DFT results

compound  system  theory  remark  result
gas-phase reaction GeH2Cl2 → GeH2Cl + Cl  -  a collision-limit estimate on ωB97M(2)//PBE0-D3(BJ)  not checked against measurements  common logarithm of an upper bound on the high-pressure-limit rate constant in s⁻¹ at 200 °C -27.1; common logarithm of an upper bound on the high-pressure-limit rate constant in s⁻¹ at 300 °C -19.4; common logarithm of an upper bound on the high-pressure-limit rate constant in s⁻¹ at 400 °C -14.0
gas-phase reaction AlHEt2 → AlEt2 + H  -  a collision-limit estimate on ωB97M(2)//PBE0-D3(BJ)  not checked against measurements  common logarithm of an upper bound on the high-pressure-limit rate constant in s⁻¹ at 200 °C -23.1; common logarithm of an upper bound on the high-pressure-limit rate constant in s⁻¹ at 300 °C -16.2; common logarithm of an upper bound on the high-pressure-limit rate constant in s⁻¹ at 400 °C -11.4
gas-phase reaction LuCl3 → LuCl2 + Cl  -  a collision-limit estimate on PBE0-D3(BJ)  not checked against measurements  common logarithm of an upper bound on the high-pressure-limit rate constant in s⁻¹ at 200 °C -37.8; common logarithm of an upper bound on the high-pressure-limit rate constant in s⁻¹ at 300 °C -28.2; common logarithm of an upper bound on the high-pressure-limit rate constant in s⁻¹ at 400 °C -21.5
gas-phase reaction Zn(acac)2(NH3) → Zn(acac)2 + NH3  acac: acetylacetonato  a collision-limit estimate on ωB97M-V//PBE0-D3(BJ)  not checked against measurements  common logarithm of an upper bound on the high-pressure-limit rate constant in s⁻¹ at 200 °C 12.1; common logarithm of an upper bound on the high-pressure-limit rate constant in s⁻¹ at 300 °C 12.7